DFT results

[MACE-MPA-0 (machine-learned potential)] trigonal AuAgCl6 (P312), [0001], [1-100] shear strain component = +1.12% (remark: without LO-TO splitting): ω_max(Γ) = 275 cm-1
[DFT-r2SCAN] tetragonal CuMnAs (P4/nmm), -1% isotropic strain within the (001) plane (remark: not the ground state; doubtful: it relaxed to a cell whose proportions differ from the given one's by over 8%; without LO-TO splitting): ω_max(Γ) = 220 cm-1
[DFT-r2SCAN] orthorhombic InAl4Sb5 (Imm2), +1.5% isotropic strain within the (001) plane (remark: without LO-TO splitting): ω_max(Γ) = 313 cm-1
[DFT-r2SCAN] AlSbAs2 (Cm) (remark: without LO-TO splitting): ω_max(Γ) = 306 cm-1